{"compound": "YPd4Cu3", "space_group": "P4/mmm", "method": "DFT (r2SCAN)", "partial DOS of Y 4d states at E_F per eV and Y atom": 0.50, "partial DOS of Pd 4d states at E_F per eV and Pd atom": 0.14, "partial DOS of Cu 3d states at E_F per eV and Cu atom": 0.14}
{"compound": "trigonal PdPtSb2", "space_group": "P-3m1", "method": "DFT (r2SCAN)", "partial DOS of Pd 4d states at E_F per eV and Pd atom": 0.36, "partial DOS of Pt 5d states at E_F per eV and Pt atom": 0.31, "partial DOS of Sb 5s states at E_F per eV and Sb atom": 0.091, "partial DOS of Sb 5p states at E_F per eV and Sb atom": 0.45}